Computed values

Q: What does r2SCAN give for Sb diffusing along the (11-22)[1-100] STGB of hcp Ru (remark: this method missed its lab check)?
A: The Ea along [1-100], with any defect formation energy included is 3.90 eV, the Ea along [11-2-3], with any defect formation energy included is 3.55 eV, the change in diffusion activation energy from bulk to boundary (direction of lowest activation energy) is -1.19 eV and the Qgb,min − Q_bulk + E_seg is -1.73 eV.